DFT results

GaN with dual cation substitution by Mg (16.7%) and Zr (16.7%) in the layered-hexagonal (h-BN-type) phase, layers held planar, in-plane lattice fixed to that of wurtzite (0001) at +2% biaxial strain, one Ga32Mg8Zr8N48 special quasirandom structure by r2SCAN+rVV10 → ECN(Ga) 3.4, average first-shell bond length of Ga 1.920 Å, ECN(Mg) 3.9, average first-shell bond length of Mg 2.053 Å, ECN(Zr) 4.2, average first-shell bond length of Zr 2.076 Å
layered hexagonal (held flat) GaN with Be on 8.33% of the cation sites and Si on 8.33% of the cation sites, stress-free, one quasi-random Ga40Be4Si4N48 cell by r2SCAN+rVV10 → ECN(Ga) 3.5, average first-shell bond length of Ga 1.928 Å, ECN(Be) 3.0, average first-shell bond length of Be 1.718 Å, ECN(Si) 3.7, average first-shell bond length of Si 1.792 Å
wurtzite GaN with Ca on 8.33% of the cation sites and Si on 8.33% of the cation sites, (0001) film at 0% biaxial strain, one quasi-random Ga40Ca4Si4N48 cell by r2SCAN+rVV10 → ECN(Ga) 3.9, average first-shell bond length of Ga 1.944 Å, ECN(Ca) 4.0, average first-shell bond length of Ca 2.232 Å, ECN(Si) 3.9, average first-shell bond length of Si 1.790 Å
GaN with dual cation substitution by Ca (25%) and Sn (25%) in the layered-hexagonal (h-BN-type) phase, layers held planar, unstressed, disorder represented by a single Ga24Ca12Sn12N48 quasirandom cell by r2SCAN+rVV10 → ECN(Ga) 3.7, average first-shell bond length of Ga 1.995 Å, ECN(Ca) 4.7, average first-shell bond length of Ca 2.322 Å, ECN(Sn) 4.4, average first-shell bond length of Sn 2.120 Å
GaN with dual cation substitution by Be (12.5%) and Sn (12.5%) in the layered-hexagonal (h-BN-type) phase, layers held planar, unstressed, disorder represented by a single Ga36Be6Sn6N48 quasirandom cell by r2SCAN+rVV10 → ECN(Ga) 3.4, average first-shell bond length of Ga 1.928 Å, ECN(Sn) 4.1, average first-shell bond length of Sn 2.054 Å, ECN(Be) 3.0, average first-shell bond length of Be 1.754 Å
layered hexagonal (held flat) GaN with Mg on 8.33% of the cation sites and Ti on 8.33% of the cation sites, clamped to the wurtzite phase's (0001) plane at 0% biaxial strain, one quasi-random Ga40Mg4Ti4N48 cell by r2SCAN+rVV10 → ECN(Ga) 3.1, average first-shell bond length of Ga 1.855 Å, ECN(Mg) 3.4, average first-shell bond length of Mg 1.961 Å, ECN(Ti) 3.6, average first-shell bond length of Ti 1.895 Å
chromium-doped wurtzite GaN (8.33% of cation sites), unstressed, disorder represented by a single Ga44Cr4N48 quasirandom cell by r2SCAN+rVV10 → ECN(Ga) 4.0, average first-shell bond length of Ga 1.945 Å, ECN(Cr) 4.0, average first-shell bond length of Cr 1.962 Å, ECN(N) 4.0, average first-shell bond length of N 1.946 Å
zinc-blende-type GaN alloyed with Be and Si at cation fractions of 12.5% and 12.5%, respectively, unstressed, disorder represented by a single Ga36Be6Si6N48 quasirandom cell by r2SCAN+rVV10 → ECN(Ga) 3.9, average first-shell bond length of Ga 1.934 Å, ECN(Si) 3.9, average first-shell bond length of Si 1.768 Å, ECN(Be) 3.9, average first-shell bond length of Be 1.800 Å